DFT results

Within DFT (LDA), rhombohedral carbon oxysulfide (R3m, no. 160) is found to have an average volume per atom of 17.8 Å³ per atom.
ZrMn2 (Fd-3m) was studied in DFT (r2SCAN), where its mass density equals 7.462 g/cc, its average nearest-neighbour interatomic distance equals 2.655 Å, its cell parameter a equals 7.101 Å and its mean distance d_avg of the 16 nearest atoms from the Zr site equals 2.977 Å.